When Rb2PdF2Br2 (Pmm2) (fixed Rb2PdF2Cl2 cell) is calculated with GW (G0W0@PBEsol), the computed bandgap energy is 3.41 eV. When In3AlP2As2 (Amm2) is calculated with AM05 (remark: doubtful: it includes the strain energy of another functional's geometry), the E_f is -0.26 eV atom⁻¹. When WTiSe3Te (P3m1) (-3% isotropic strain within the (0001) plane) is calculated with r2SCAN+D3(BJ), the V/N is 21.3 Å³/atom. We ran PBEsol on Ag2ZnSiO4 (Pc) (uniaxial strain ∥ [001]: +1%) (remark: without LO-TO splitting) and found that its maximum zone-center phonon frequency (no LO-TO splitting) is 899 cm-1. We ran r2SCAN on CdAlSbTe (R3m) and found that its E_f is -0.40 eV atom⁻¹. We ran PBEsol on Zn8AgAu (P2/m) (on the lattice of Ni8AgAu) and found that its computed bandgap energy is 0.00 eV. When Pd5In (P-6m2) is calculated with PBEsol, the bulk modulus K is 168 GPa. When CsSnSbBr6 (P312) is calculated with MS2 (remark: doubtful: it includes the strain energy of another functional's geometry), the E_f is -1.04 eV atom⁻¹. We ran HSE06 on Fe2Zn2OTe3 (C222) (remark: doubtful: it relaxed to a cell whose proportions differ from the given one's by over 8%) and found that its V/N is 23.8 Å³/atom. We ran HSE06 on CaLaMg4 (Imm2) (fixed CaLaIn4 cell) (remark: without LO-TO splitting) and found that its maximum zone-center phonon frequency (no LO-TO splitting) is 279 cm-1. We ran PBEsol on Sn2Ge3Se2Te2S (Cm) (remark: doubtful: the cell and its end members may not have kept one structure) and found that its excess enthalpy over a mechanical mixture of Cm Sn2Ge3Se2Te3 and Cm Sn2Ge3Se2S3 is 21.79 meV/atom. When RuAsTe (P2_1/c) is calculated with HSE06, the computed bandgap energy is 0.85 eV.